DFT results

clean (111) surface of iridium, surface Ir atom (bonded to 9 Ir, and to W of the adsorbate; 0.1 Å above the adsorbate-free surface's top heavy atom) beside reacted WOCl4 (split into Cl3OW (on Ir) and Cl (on Ir)), adsorption density 0.98 nm⁻² / RPBE ΔSCF on r²SCAN+rVV10 geometries (remark: its lab check passed, but had no case like this; other products may be lower) / binding energy of the Ir 4f7/2 photoemission line (zero at the Fermi level, calibrated using one measured line): 60.68 eV / Ir 4f7/2 core-level shift with respect to the substrate line: -0.13 eV